Calculated properties

At the hybrid DFT (HSE06) level, CdRhIrTi (F-43m, no. 216) shows a N(E) within ~0.2 eV of EF of 0.107 states/eV per atom, a Voigt–Reuss–Hill shear modulus of 87.29 GPa, a modulus of elasticity (Hill average) of 230.6 GPa, a Poisson's ratio (Voigt–Reuss–Hill average) of 0.321, a longitudinal wave velocity of the polycrystalline aggregate of 5.161 km/s and a polycrystalline shear wave velocity of 2.652 km/s.
At the DFT (LDA) level, In₂Te₅(I) (Cc, no. 9) shows a calculated min. direct gap of 0.956 eV.